First-principles data

| formula | space group | system | functional | remark | surface formation energy [J/m^2] |
|---|---|---|---|---|---|
| Sc3PN(201) surface | #62 | - | r2SCAN meta-GGA | - | 1.4 |
| Ta6Nb3Ru | P21/m | (113) surface | r2SCAN meta-GGA | - | 2.5 |
| Sr2Rh2Si | C2/c | (100) surface | r2SCAN meta-GGA | - | 0.8 |
| Ba8In8O19(010) surface | #8 | - | r2SCAN meta-GGA | - | 0.9 |
| Pt2Sn | I4/mmm | (114) surface | r2SCAN meta-GGA | - | 1.0 |
| L21 ThAu2In(110) surface | - | - | r²SCAN+rVV10 | - | 1.3 |
| ScIrCu | Imma | (011) surface | r2SCAN meta-GGA | - | 2.0 |
| Cd2Ir2O7 | Fd-3m | (110) surface | r²SCAN+rVV10 | - | 1.7 |
| In28Ga3AlO48(1-11) surface | #2 | - | r2SCAN meta-GGA | - | 1.0 |
| Ca3Ir(111) surface | #62 | - | r2SCAN meta-GGA | - | 0.7 |
| Ti3Zn3O(100) surface | #227 | - | r²SCAN+rVV10 | - | 2.3 |
| Y3Cu2Al7(01-18) surface | #166 | - | r2SCAN meta-GGA | - | 1.5 |
| MgW2O6 | Pmn21 | (100) surface | r²SCAN+U+rVV10 | - | 1.3 |
| Ti4SiN2(20-21) surface | #194 | - | r2SCAN meta-GGA | - | 1.9 |
| Fe5Ga3Ge2(110) surface | #12 | - | r2SCAN meta-GGA | - | 0.9 |
| Rh3TlPbSe2(01-15) surface | #166 | - | r²SCAN+rVV10 | - | 1.0 |
| Ni3Pd | I4/mmm | (111) surface | r2SCAN meta-GGA | - | 2.0 |
| Pt5S4(30-4) surface | #14 | - | r²SCAN+rVV10 | perhaps lowered by a distortion | 1.2 |
| Pd4B(11-1) surface | #15 | - | r2SCAN meta-GGA | - | 1.6 |
| ZrGaAl2(101) surface | #139 | - | r2SCAN meta-GGA | - | 1.6 |
| tetragonal spinel Cu2GeO4(001) surface | - | - | r2SCAN meta-GGA | - | 1.2 |
| La2IrCu3 | R-3m | (10-17) surface | r2SCAN meta-GGA | - | 0.9 |
| Na2Pb3S4(31-2) surface | #12 | - | r²SCAN+rVV10 | - | 0.3 |
| La5InSe4(001) surface | #87 | - | DFT (PBEsol) | - | 0.6 |